Simulation summary

At the HSE06 level, H on O's site in HfSiO4 (I41/amd) (with the pure elements as reservoirs) (remark: not checked against measurements) shows a formation energy with the Fermi level at midgap of 4.80 eV, a most stable charge state with the Fermi level at midgap of 1 e, an E_f(q = +1, EF = E_VBM) of 1.20 eV and an E_f(q = -1, EF = E_VBM) of 12.35 eV.
At the LAK ΔSCF on r2SCAN geometries level, an O atom (neighbours Ga at 1.88 Å (which has 4 O), In at 2.06 Å (5 O), In at 2.19 Å (6 O)) in amorphous InGaZnO_x (In/Ga/Zn molar ratio 1/1/2) (defect-free, quenched sample 2) (remark: not checked against measurements; a learned potential made the glass) shows an O 1s chemical shift in binding energy, referenced to the average of all O sites in the defect-free film of 0.16 eV.
At the ωB97M-V//r2SCAN+rVV10 with a CCSD(T) cluster correction level, the reaction O-H* + SiH(NMe2)3 → O-Si(NMe2)3* + H2 (first ligand exchange) on α-cristobalite SiO2(101) terminated by 4.9 non-geminal single silanol groups per nm² (1.63 nm² cell) (remark: r2SCAN+rVV10 missed its lab check on barriers) shows an Ea from the adsorbed state of 2.01 eV, an ETS − E(separated reactants) of 1.02 eV, a barrier for the back reaction of the adsorbed products of 2.99 eV and an overall reaction barrier, maximum energy rise from any state to a subsequent state, including product desorption of 2.01 eV.
At the r2SCAN level, YAgSi (P-62m, No. 189) (r2SCAN structure) shows a (ρ₀λ)_a, constant mean free path of 149 ×10⁻¹⁶ Ω m², a resistivity–mean free path product for transport along c, constant-λ approximation of 59.6 ×10⁻¹⁶ Ω m² and a resistivity times electron mean free path (same λ for all states, from the directional mean of the conductivity) of 99.4 ×10⁻¹⁶ Ω m².
At the r2SCAN+rVV10 on rev-vdW-DF2 geometries level, an ordered monolayer of the phosphonic acid C11H25O3P (R-PO(OH)2 → RPO3H* + H*, R = undecyl, H* on a surface anion) on bare monoclinic ZrO2(-111) (2.25 molecules per nm², 1 per cell) (remark: not checked against measurements; protons moved, so the layer isn't quite the equation's product) shows a per-molecule reaction energy ΔEr (from the uncoated surface and gaseous reactant, ΔEr < 0 favorable) of -4.52 eV.
According to transition-state theory on RPBE//r2SCAN+rVV10, the reaction HfCl4 → HfCl3* + Cl* (dissociative adsorption) on bare Ru(0001) surface (1.01 nm² cell) (remark: r2SCAN+rVV10 missed its lab check on barriers) has a log10[k(100 °C)/s⁻¹], starting from the adsorbed state of 11.0, a log10[k(200 °C)/s⁻¹], starting from the adsorbed state of 11.3, a log10[k(300 °C)/s⁻¹], starting from the adsorbed state of 11.6 and a log10[k(400 °C)/s⁻¹], starting from the adsorbed state of 11.7.
At the optB88-vdW//rev-vdW-DF2 level, AlHCl2* → AlCl2* + H* on the Al-terminated Al3Ta(110) surface (remark: this method puts whole depositions too far uphill) shows a ΔE_rxn (species adsorbed separately) of 0.70 eV.
At the RPBE//rev-vdW-DF2 level, SiH3Br* → SiH2Br* + H* on the Si-terminated Mo3Si(110) surface (remark: it probably has a faster way to split; the top lies below the separated reactants or products) shows an ETS − EIS, with the adsorbed reactant as initial state of 0.16 eV and a transition-state level on the energy profile, with the gas-phase reactant as zero of -0.77 eV.
According to r2SCAN, the exchange of a solute Sn atom with a neighboring Mo vacancy in molybdenum (Im-3m, No. 229) (2.73 Å jump with fractional vector 0.5, 0.5, 0.5) (remark: not checked against measurements) has a saddle-point energy relative to the initial state of 0.60 eV.
At the rev-vdW-DF2//r2SCAN+rVV10 level, the reaction O-H* + Hf(OtBu)4 → O-Hf(OtBu)3* + tBuOH (Hf(OtBu)4 = tetrakis(tert-butoxo)hafnium) on amorphous MoO3 with 4.1 OH per nm² (a model of molybdenum's native oxide) (1.46 nm² cell) (remark: not checked against measurements; one patch of a glass that a learned potential made) shows a final-state energy with products adsorbed, relative to reactants at infinite separation of -1.66 eV.
At the LAK on r2SCAN geometries level, an H atom (neighbours Zn at 1.67 Å (which has 4 O), In at 1.81 Å (5 O); nearest O at 2.48 and 2.73 Å) at an O vacancy holding one H (charge -1; as H on metal; the missing O was bonded to 2 In, 1 Ga and 1 Zn; nearest metals Ga at 1.9 Å, Zn at 1.9 Å, In at 2.1 Å, In at 2.3 Å and In at 3.7 Å) in amorphous InGaZnO_x (In/Ga/Zn molar ratio 3/1/2) (remark: such values missed their lab check, which had only other elements; a learned potential made the glass; metals trap two of the electrons, and in HSE06 such forms are almost never as stable as charge +1) shows a ²H quadrupole coupling constant C_Q of 0.086 MHz and an asymmetry parameter of the nuclear quadrupole interaction of 0.14.
At the LAK ΔSCF on r2SCAN geometries level, the metal atom (of those within 4 Å) whose 1s level changes most at an O vacancy (charge +2) in amorphous InGaZnO_x (In/Ga/Zn molar ratio 5/1/3) (remark: not checked against measurements; a learned potential made the glass; without the cell's charged background, about 0.2 eV higher per unit of positive charge; some sites aren't minima in HSE06; some sites include a lasting rearrangement of the glass) shows an In 3d core-level shift (CLS) averaged over 10 In sites and referenced to the mean In binding energy in the defect-free film of 0.37 eV, a lowest shift in In 3d core-electron binding energy (ΔCEBE) among 10 indium sites, measured from the indium mean in the defect-free film of 0.08 eV and an In 3d core-level shift (CLS) from the mean In 3d BE of the defect-free film, maximum across the 10 sites that are In of 1.07 eV.
According to PBEsol, anatase TiO2 co-doped with 1 Sr on Ti and 2 F on O sites per 8 formula units (lowest arrangement found, stress-free, space group P-42m) (remark: not checked against measurements) has a minimum Γ-point optical phonon wavenumber (24-atom cell, without LO/TO splitting) of 60 cm⁻¹ and a maximum zone-center optical frequency ω_max for the 24-atom cell excluding LO-TO splitting of 824 cm⁻¹.
According to a collision-limit estimate on CCSD(T)//PBE0-D3(BJ), the gas-phase reaction NiCp2 → NiCp + Cp (remark: not checked against measurements) has a common logarithm of an upper bound on the high-pressure-limit rate constant in s⁻¹ at 200 °C of -20.6, a common logarithm of an upper bound on the high-pressure-limit rate constant in s⁻¹ at 300 °C of -13.5 and a common logarithm of an upper bound on the high-pressure-limit rate constant in s⁻¹ at 400 °C of -8.5.
According to CCSD(T)//ωB97X-D3(BJ), the CH3CF⁺ + H + 2e⁻ channel in electron ionization of gaseous CH3CHF (parent molecule: 1-fluoroethyl radical) (remark: not checked against measurements) has a 0 K thermochemical threshold energy of 12.74 eV.
According to r2SCAN+rVV10, a slab model of the orthorhombic Pca21 Hf0.5Zr0.5O2 (111) surface (free-standing, 5 cation layers) (polar axis c, Hf and Zr in alternate planes, at +3% biaxial strain, bare) (remark: not checked against measurements) has a relative polar displacement (film center/bulk, along P_bulk) of 72 %, an in-plane polar displacement of cations relative to anions at the film centre (magnitude) of 0.177 angstrom and a cation off-centering with respect to the anion sublattice in the middle of the film, toward the positive face of 0.041 angstrom.
At the r2SCAN level, a Ga atom (bonded to 4 O; 2.85 Å from the defect) at interstitial H (charge -1; as H on metal; nearest metals Zn at 1.6 Å, In at 1.9 Å, Ga at 2.8 Å, In at 2.9 Å and In at 2.9 Å) in amorphous InGaZnO_x (In/Ga/Zn molar ratio 1/2/1) (remark: not checked against measurements; a learned potential made the glass; usually not the lowest form at this charge; without the cell's charged background, about 0.2 eV higher per unit of positive charge; with the core hole its sign may differ) shows an initial-state Ga 1s core-level binding energy shift relative to the Ga average in the defect-free film of -0.11 eV and an initial-state chemical shift of the Ga 1s XPS binding energy from the same atom's defect-free value of -0.43 eV.
At the harmonic transition-state theory on optB88-vdW//rev-vdW-DF2 level, the elementary step Ta(CH3)2(NH)Cl2(ad) → Ta(CH3)(NH)Cl2(ad) + CH3(ad) on ε-TaN(10-11) terminated by N atoms (remark: the same calculation in rev-vdW-DF2 missed its lab check on barriers; a reactant or product has no intact minimum) shows a log10(k_rev/s⁻¹) at 300 °C, per site at unit coverages of -4.7.
According to HSE06, N on O's site in amorphous In-Ga oxide (In:Ga = 3:1) (at an O site originally bonded to Ga at 1.84 Å, Ga at 1.98 Å, In at 2.24 Å, In at 2.43 Å, Fermi level at the conduction band minimum, against ½N2 and ½O2) (remark: a learned potential made the glass; not checked against measurements, and a related check on crystals missed; one site in one model) has an E^f (q = +1) of 4.66 eV and an E^f (q = -1) of 4.11 eV.
At the r2SCAN level, Zn and Zr co-doped wurtzite AlN (8.33% and 8.33% of cation sites, respectively) ((0001) film at -1% biaxial strain, one quasi-random Al40Zn4Zr4N48 cell, single domain) (remark: not checked against measurements) shows an elastic constant C11 of 372 GPa, an elastic constant C12 of 154 GPa, an elastic constant C13 of 116 GPa, an elastic constant C33 of 348 GPa and an elastic constant C44 of 100 GPa.
At the RPBE level, bare ZrN(100) (remark: the program warned about an electronic state) shows a work function Φ of 2.16 eV.
At the LDA level, polar orthorhombic (Pca21) HfO2 with Ce on 12.5% of the cation sites, with the dopants filling adjacent cation planes in turn, normal to the polar phase's a axis (stress-free, Hf28Ce4O64 cell, single domain, axis 1 the long one and 3 along the polarization as counted from fluorite) (remark: not checked against measurements) shows a 33 component of the piezoelectric strain tensor d of -4.2 pm/V, a 31 component of the piezoelectric strain tensor d of -0.9 pm/V, a 32 component of the piezoelectric strain tensor d of -2.2 pm/V, a 15 component of the piezoelectric strain tensor d of -1.2 pm/V, a 24 component of the piezoelectric strain tensor d of 7.9 pm/V and a d33,f (clamped film, along c) of -5.32 pm/V.
At the ωB97M-V//r2SCAN+rVV10 level, the reaction O-H* + AlMe2(OiPr) → O-AlMe2* + iPrOH (AlMe2(OiPr) = isopropoxodimethylaluminium) at a full inhibitor layer of aniline (bound by aniline + OH* → C6H6N* + H2O; 4.5 per nm²), less one molecule per cell, on amorphous Al2O3 with 7.2×10¹⁴ OH/cm² (1.11 nm² cell) (remark: not checked against measurements; an unconfirmed saddle; one patch of a glass that a learned potential made; the slab has a lower form) shows an energy of the transition state with respect to the separated reactants of -0.36 eV, an activation barrier relative to the adsorbed state of 0.83 eV and an increase in TS energy caused by the inhibitor, relative to the uninhibited surface, each at its best site of 1.97 eV.
According to HSE06 on r2SCAN geometries, an In atom (bonded to 6 O at 2.13 to 2.27 Å) in amorphous InGaZnO4 (defect-free, quenched sample 5) (remark: such values missed their lab check, which had only other elements; a learned potential made the glass; the sign means little, as η is near 1) has a ¹¹⁵In NQCC (C_Q) of 103 MHz.
At the RPBE//rev-vdW-DF2 level, splitting of CH3N(C)CH2CNC* into co-products CH3N(C)CH2C* and CN* on the (111) face of nickel (remark: not checked against measurements) shows a ΔE_rxn (species adsorbed separately) of -0.41 eV.
At the rev-vdW-DF2 level, atomic Si adsorbed on Si-terminated NiSi2(111) (remark: this method missed its lab check) shows an energy of formation from SiH4(g) and H2(g) of -0.13 eV.
At the a mean-field microkinetic model on r2SCAN+rVV10//rev-vdW-DF2 (worse than guessing on published processes) level, thermal ALD of TiAl on Al-terminated γ-TiAl(110) using sequential pulses of Ti(C6H6)2, Al(CH3)3 and H2 (doses: 10 Pa for 2 s then 100 Pa for 10 s then 100 Pa for 10 s, with 5 s purges) (remark: this model missed its lab check; the model has no sink for the precursor's carbon, so any that stays limits growth; saturation is unsure, as dense layers rebuild the surface; the slab's lower magnetic state isn't used; the cycles deposit an excess of the co-reactant's metal, with solid C favoured; the co-reactant alone keeps depositing its own metal) shows a net Al gain per ALD cycle at a substrate temperature of 400 °C of 10 atoms/nm² and a net Ti gain per ALD cycle at a substrate temperature of 400 °C of 0.00 atoms/nm².
According to r2SCAN+rVV10, the reaction MoO2Cl2 → MoOCl2* + O* on bare NiAl(110) surface (0.92 nm² cell) (remark: not checked against measurements; other bonds change too) has a final-state energy with products adsorbed, relative to reactants at infinite separation of -2.17 eV.
At the rev-vdW-DF2 level, atomic P on Si-terminated IrSi(011) (axes b < a < c) (remark: this method missed its lab check) shows an energy of formation from PH3(g) and H2(g) of -0.79 eV.
At the r2SCAN+rVV10 level, H-adsorbed wurtzite ZnO(10-10) (6.0 atoms/nm², initially bare) (1.34 nm² cell) shows a ⟨q_Bader⟩ before modification, surface Zn sites taking up 1 added H of 1.24 e, a mean Bader charge of surface Zn bonded to 1 added H, after modification of 1.05 e, an average initial length of the Zn–O back bonds left unbroken by the modification, for surface Zn atoms that bond to 1 added H of 1.888 angstrom and a ⟨d(Zn–O)⟩ of the intact back bonds after modification for surface Zn bonded to 1 of the added H atoms of 2.036 angstrom.
At the r2SCAN level, Ga substituting for Y (Ga(Y)) in cubic yttrium sesquioxide (on the 8a site with 6 O neighbours at a mean 2.28 Å) (remark: this charge state isn't settled) shows a μ_Ga in the PAW sphere at defect charge state q = +3 of -0.01 Bohr magnetons.
According to B2GP-PLYP-D3(BJ)//ωB97X-D3(BJ), the electron-induced heterolysis Rh(PF3)4 → Rh(PF3)3⁺ + PF3⁻ in the gas phase (remark: not checked against measurements) has a 0 K thermochemical threshold energy of 9.24 eV.